Computed values

formula & symmetry & case & functional & activation energy for lithium migration by the vacancy mechanism along the most favourable path, from a machine-learned interatomic potential [eV] \\
\hline
Li12Fe16SiO32 & P-43m & ion: Li, by: vacancy, directions: 1 & a learned potential (on structures that it relaxed and DFT didn't) & 0.22 \\